LuV0.75Mn0.25O3 [Pnma], random mixed crystal
functional: hybrid DFT (HSE06)
theoretical VBM–CBM gap: 1.36 eV

tetragonal MgGeN2 (magnesium germanium nitride) [I-42d], missing Ge atom (v(Ge))
functional: r²SCAN with HSE06 band edges
unpaired electron number in the q = +4 state: 0.00
unpaired electron number in the q = +3 state: 1
unpaired electron number in the q = +2 state: 0.00
unpaired electron number in the q = +1 state: 1
unpaired electron number in the q = 0 state: 0.00
unpaired electron number in the q = -1 state: 1

monoclinic Co4O8Sr [C2/m], (001)-oriented surface, half a plane of Sr termination above 4 O, from the bulk band edges
functional: r²SCAN+U
ionization potential (IP): 3.16 eV

cubic scandium sesquioxide [Ia-3], interstitial Na (Na(i))
functional: hybrid DFT (HSE06)
remark: further charges may be stable
300 K emission peak width (FWHM) for capture of a VBM hole by the 0 charge state: 0.67 eV